First-principles data

HISS run on interstitial hydrogen near the interface between SiO₂ and Si(110), bonded to 2 Si (charge +1) or 1 Si (charge -1), 7.5 Å into Si from interface 2 (remark: one site in one model; a metastable level in HSE06; the same calculation in HSE06 missed its lab check) finished: defect level (+1/0) above E_V of silicon = 1.23 eV, defect level (0/-1) above E_V of silicon = 0.89 eV
TASK run on Si dangling bond back-bonded to two Si and one O near the interface of the HfO₂/SiO₂/Si(001) stack, interface 1 (SiO₂ on the upper Si(001) face), 0.6 Å into the Si (remark: one site in one model; the same calculation in HSE06 failed its lab check) finished: defect level (+1/0) above E_V of silicon = 0.17 eV